DFT results

formula & case & method & remark & lowest segregation energy relative to the same kind of site in bulk NiSi (negative if bound) [eV] \\
\hline
chlorine substituted for nickel at the (110) twin boundary in MnP-structured NiSi & boundary loaded with 1.47 solute atoms per nm² & DFT-r2SCAN & not checked against measurements & -1.18 \\